Computed values

Q: What does SCAN+rVV10 give for face-centered cubic Ar (under biaxial strain of -0.8% in the (111) plane)?
A: The strain energy Es is 0.772 meV/atom and the avg. in-plane stress (+ = tension) is -0.130 GPa.

Task: estimate the EAM (force field) result for Pd4Ag5 [Immm] (under biaxial strain of +1.5% in the (100) plane).
Answer: strain energy Es 4.198 meV/atom and avg. in-plane stress (+ = tension) 2.774 GPa

Task: estimate the PET-OMAD-S (machine-learned potential) result for TaAs [I41md] ([110]–[001] shear strain: +3.6%).
Answer: strain energy Es 6.133 meV/atom and shear stress 3.197 GPa

Q: What does CHGNet 0.3.0 (machine-learned potential) give for B2 VRu [Pm-3m] (+1.2% [111] uniaxial strain)?
A: The strain energy Es is 0.564 meV/atom and the uniaxial stress (+ tensile, − compressive) is 0.874 GPa.

Q: What does SevenNet-l3i5 (machine-learned potential) give for ordered Hg0.8Zn0.2Se0.8Te0.2 [Imm2] (under biaxial strain of +2% in the (001) plane, other dimensions fixed)?
A: The strain energy Es is 6.556 meV/atom and the avg. in-plane stress (+ = tension) is 1.649 GPa.

Q: What does GGA-PBEsol give for B2 MnPd (under biaxial strain of +2.4% in the (001) plane) (remark: not the ground state; doubtful)?
A: The strain energy Es is -3.765 meV/atom.

Task: estimate the PET-OMat-S (machine-learned potential) result for LaPdCuLi [R3m] (+1.2% shear strain between [11-20] and [1-100]).
Answer: strain energy Es 0.247 meV/atom and shear stress 0.318 GPa

Q: What does SevenNet-l3i5 (machine-learned potential) give for double perovskite Sr2AlTaO6 [Fm-3m] (+2% [110] uniaxial strain)?
A: The strain energy Es is 3.801 meV/atom and the uniaxial stress (+ tensile, − compressive) is 4.983 GPa.

Task: estimate the PET-OMAD-S (machine-learned potential) result for Ta2Cr3C2N3 [P3m1] (under biaxial strain of -1.5% in the (0001) plane).
Answer: strain energy Es 9.265 meV/atom and avg. in-plane stress (+ = tension) -11.01 GPa

Q: What does SOGGA give for ordered Zn0.2Hg0.8Se0.4Te0.6 [I-4m2] (under biaxial strain of -1% in the (001) plane)?
A: The strain energy Es is 0.880 meV/atom and the avg. in-plane stress (+ = tension) is -0.453 GPa.

Task: estimate the MACE-MPA-0 (machine-learned potential) result for Ba2Ru3O8 [C2/m] (under biaxial strain of -1.2% in the (001) plane).
Answer: strain energy Es 1.090 meV/atom and avg. in-plane stress (+ = tension) -0.933 GPa

Task: estimate the vdW-DF3-opt1 result for Ni2GeS4 [Fd-3m] (under biaxial strain of +3% in the (001) plane) (remark: doubtful).
Answer: strain energy Es 5.397 meV/atom

Q: What does MACE-MPA-0 (machine-learned potential) give for Au7Ag2In2 [C2/m] (+1% uniaxial strain along [001], other dimensions held)?
A: The strain energy Es is 0.713 meV/atom and the uniaxial stress (+ tensile, − compressive) is 1.127 GPa.

Q: What does PET-OMat-S (machine-learned potential) give for La2CoAg [P21/m] (+0.75% uniaxial strain along [010]) (remark: doubtful: it relaxed to a cell whose proportions differ from the given one's by over 8%)?
A: The strain energy Es is 0.033 meV/atom and the uniaxial stress (+ tensile, − compressive) is 0.077 GPa.

Q: What does PET-OMAD-S (machine-learned potential) give for Ba2Ru2AsPF2 [Imma] ([100]–[001] shear strain: +4.5%)?
A: The strain energy Es is 4.879 meV/atom and the shear stress is 1.776 GPa.

Task: estimate the optB88-vdW result for Tl2Ni3Se4 [Fmmm] ([010]–[100] shear strain: +2.4%).
Answer: strain energy Es 0.646 meV/atom and shear stress 0.346 GPa

Task: estimate the GGA-PBEsol result for LiAgAl2Sn2Se8 [Imm2] (+1.5% [001] uniaxial strain).
Answer: strain energy Es 0.554 meV/atom and uniaxial stress (+ tensile, − compressive) 0.530 GPa

Task: estimate the PET-OMat-S (machine-learned potential) result for Co2Pt2NiAl [C2/m] (-1.5% uniaxial strain along [001]).
Answer: strain energy Es 1.973 meV/atom and uniaxial stress (+ tensile, − compressive) -3.348 GPa

Task: estimate the r2SCAN+D3(BJ) result for ordered SbGaS0.5Se2.5 [Cm] (-1.5% [001] uniaxial strain).
Answer: strain energy Es 1.209 meV/atom and uniaxial stress (+ tensile, − compressive) -0.994 GPa

Task: estimate the GGA-PBEsol result for cubic TiS2 [Fd-3m] (+2% biaxial strain in the (110) plane, other dimensions held).
Answer: strain energy Es 5.023 meV/atom and avg. in-plane stress (+ = tension) 2.366 GPa

Task: estimate the PET-MAD-S 1.6 (machine-learned potential) result for Y4Zn4AlPb [P4/m] (under biaxial strain of -0.8% in the (100) plane).
Answer: strain energy Es 1.045 meV/atom and avg. in-plane stress (+ = tension) -1.019 GPa

Task: estimate the r2SCAN+D3(BJ) result for GeH3Cl [Cmc21] (under biaxial strain of +1% in the (001) plane).
Answer: strain energy Es 0.121 meV/atom and avg. in-plane stress (+ = tension) 0.126 GPa

Task: estimate the GFN1-xTB (tight binding) result for SiSn [F-43m] (+1.5% biaxial strain in the (111) plane, other dimensions held).
Answer: strain energy Es 5.465 meV/atom and avg. in-plane stress (+ = tension) 2.089 GPa

Q: What does PET-OMat-S (machine-learned potential) give for Ta7V [Pmmm] (under biaxial strain of +1.6% in the (100) plane, other dimensions fixed)?
A: The strain energy Es is 10.94 meV/atom and the avg. in-plane stress (+ = tension) is 5.955 GPa.

Task: estimate the r²SCAN result for Pb5S2Se2Te [C2/m] (-1.5% uniaxial strain along [010]).
Answer: strain energy Es 2.727 meV/atom and uniaxial stress (+ tensile, − compressive) -1.995 GPa

Q: What does MACE-MPA-0 (machine-learned potential) give for CdSr2RhO5 [Immm] (-0.75% biaxial strain in the (001) plane)?
A: The strain energy Es is 0.983 meV/atom and the avg. in-plane stress (+ = tension) is -1.445 GPa.

Task: estimate the r2SCAN+rVV10 result for Sc6SeTe8 [P3m1] (under biaxial strain of +2% in the (0001) plane, other dimensions fixed).
Answer: strain energy Es 6.827 meV/atom and avg. in-plane stress (+ = tension) 1.867 GPa

Q: What does CHGNet 0.3.0 (machine-learned potential) give for ordered Mg0.25Cd0.75Se [C2/m] (+3% [100] uniaxial strain)?
A: The strain energy Es is 1.818 meV/atom and the uniaxial stress (+ tensile, − compressive) is 0.852 GPa.

Task: estimate the PET-OMAD-S (machine-learned potential) result for In2Al4AsPSb4 [Cm] (+1.12% shear strain between [001] and [010]).
Answer: strain energy Es 0.281 meV/atom and shear stress 0.279 GPa

Task: estimate the SevenNet-l3i5 (machine-learned potential) result for cubic perovskite KNiF3 (under biaxial strain of +1.5% in the (001) plane, other dimensions fixed).
Answer: strain energy Es 3.403 meV/atom and avg. in-plane stress (+ = tension) 2.589 GPa

Task: estimate the MACE-MPA-0 (machine-learned potential) result for AgCu [R-3m] (+1.5% [0001] uniaxial strain).
Answer: strain energy Es 1.349 meV/atom and uniaxial stress (+ tensile, − compressive) 1.886 GPa

Task: estimate the PET-MAD-S 1.6 (machine-learned potential) result for Ag2Mo2O7 [P-1] (under biaxial strain of +2% in the (100) plane, other dimensions fixed).
Answer: strain energy Es 4.177 meV/atom and avg. in-plane stress (+ = tension) 2.336 GPa